DFT results

Within r2SCAN, K on CdZnTe2(110) is found to have a specific interfacial energy of -1.89 J/m2.
Within r2SCAN+rVV10, Hf2S(0001)/ZnTe(110) (remark: this method failed a lab check: work of separation) is found to have a work of separation W_sep of 2.26 J/m2.
Within r2SCAN+rVV10, P21/m Ir4Si5(10-1) on R-3m YOF(0001) is found to have a minimum distance across the interface d_min of 1.84 Å and an interface dipole of 0.941 eV.
the ZnSe/In0.125Al0.25Ga0.625As heterojunction (substrate: Ge(110)) was studied in HSE06 with spin–orbit coupling (remark: this method failed a lab check: barrier for electrons), where its conduction band offset of In0.125Al0.25Ga0.625As with respect to ZnSe equals 0.0839 eV.
Within r2SCAN+rVV10, Al(110)/LaAsTe(001) is found to have a minimum distance across the interface d_min of 2.58 Å and an interface dipole of 0.323 eV.
the MgAg(100)/ZnP2(001) interface was studied in r2SCAN+rVV10 with HSE06 band edges (remark: this method failed a lab check: a barrier's change between two metals on one substrate), where its ΦBn equals 0.917 eV and its ΦBp equals 1.21 eV.
Within r2SCAN+rVV10, Cu(111) on top of tetragonal zirconia-type HfO2(101) (remark: this method failed a lab check: a work of adhesion's change between two substrates) is found to have a work of separation W_sep of 0.900 J/m2, an adhesion work (no more than twice the surface energy of the metal) of 0.903 J/m2 and a Young's contact angle of 121 degrees.
R-3 MgTiO3(0001) on P63/mmc Al5C3N(0001) was studied in r2SCAN+rVV10 with HSE06 band edges, where its valence band offset of MgTiO3 with respect to Al5C3N equals -2.94 eV and its conduction band offset of MgTiO3 with respect to Al5C3N equals 0.0248 eV.
Within HSE06 with spin–orbit coupling, the AlAsSb (87.5% Sb)/AlAsSb (12.5% Sb) heterojunction (substrate: AlAs0.5Sb0.5(110)) is found to have a conduction band offset of AlAs0.875Sb0.125 with respect to AlAs0.125Sb0.875 of 0.0692 eV, a valence band offset of AlAs0.125Sb0.875 with respect to AlAs0.875Sb0.125 of 0.623 eV, a calculated band gap of AlAs0.125Sb0.875 of 0.936 eV and a calculated band gap of AlAs0.875Sb0.125 of 1.63 eV.
the YB12(110)/Cr2O3(01-12) interface was studied in r2SCAN+rVV10 with HSE06 band edges (remark: this method failed a lab check: a barrier's change between two metals on one substrate), where its ΦBn equals 1.59 eV and its ΦBp equals 2.96 eV.
Si(110) on an InGaP2(112) [zincblende (110)] substrate, fit 2 was studied in r2SCAN+rVV10 with HSE06 band edges, where its valence band offset of Si with respect to InGaP2 equals 0.0452 eV and its conduction band offset of Si with respect to InGaP2 equals -0.620 eV.
Within HSE06 with r2SCAN's spin-orbit shift, a bilayer with MgCl2 on top of PtSeS is found to have a calculated band gap of PtSeS of 2.11 eV and a calculated band gap of MgCl2 of 7.44 eV.
Cu(110)/Na2PtO2(001) was studied in r2SCAN+rVV10 (remark: this method failed a lab check: work of separation), where its work of separation W_sep equals 1.10 J/m2.
Pb2Be2AsP3 (space group C2) was studied in r2SCAN, where its heat of formation equals -0.1 eV per atom.
Within r2SCAN+rVV10, Nb3Ge(110)/hexagonal NbN(10-10) is found to have a work of separation W_sep of 3.61 J/m2, a minimum distance across the interface d_min of 1.99 Å and a work function of Nb3Ge minus that of NbN of -1.93 eV.
Within r2SCAN+rVV10, Tc(0001)/Li3As(0001) is found to have a minimum distance across the interface d_min of 2.41 Å and an interface dipole of 2.86 eV.